## orthorhombic LaLu3Te4F4 in No. 44
r²SCAN results
remark: without LO-TO splitting
top optical phonon: 327 cm-1

## tetragonal Ba3STe2 in No. 139
PBEsol results
remark: without LO-TO splitting
top optical phonon: 181 cm-1

## Ca2SnO4 in Pbam, at 6 GPa
r²SCAN results
remark: without LO-TO splitting
top optical phonon: 646 cm-1

## monoclinic Zn4Hg2Se4TeS in No. 8
PET-MAD-S 1.6 (machine-learned potential) results
remark: without LO-TO splitting
top optical phonon: 261 cm-1

## rhombohedral ordered HgS0.6Te0.4 in No. 160
r²SCAN results
remark: without LO-TO splitting
top optical phonon: 268 cm-1

## tetragonal ordered Sc0.5Al0.5N in No. 123, (001) plane strained biaxially by +0.8%
N12 results
remark: without LO-TO splitting
top optical phonon: 634 cm-1

## orthorhombic HRhS2 in No. 31, (010) plane strained biaxially by +1%
BEEF-vdW results
remark: without LO-TO splitting
top optical phonon: 2585 cm-1

## rhombohedral NiRhF6 in No. 148, (0001) plane strained biaxially by +2.4%
PET-OMat-S (machine-learned potential) results
remark: without LO-TO splitting
top optical phonon: 589 cm-1

## γ-TiAl in P4/mmm, -1% uniaxial strain along [001]
HISS results
remark: without LO-TO splitting
top optical phonon: 314 cm-1

## trigonal MgCdZnO3 in No. 164
SevenNet-l3i5 (machine-learned potential) results
remark: without LO-TO splitting
top optical phonon: 529 cm-1

## cubic SbRh3 in No. 221
r²SCAN results
remark: without LO-TO splitting
top optical phonon: 229 cm-1

## Heusler LuPd2Sn, shear strain of +0.75% between the [001] and [110] directions
MACE-MPA-0 (machine-learned potential) results
remark: without LO-TO splitting
top optical phonon: 136 cm-1